DFT results

| Crystal | Symmetry | Theory | Result |
|---|---|---|---|
| La₄ScIn₃ | #139 | r²SCAN | ⟨V_Bader⟩(La) 27.7 Å³; ⟨V_Bader⟩(Sc) 23.1 Å³; ⟨V_Bader⟩(In) 36.6 Å³ |
| Cs2KSmCl6 | Fm-3m | r2SCAN+rVV10 | volume per atom 35.0 Å³/atom |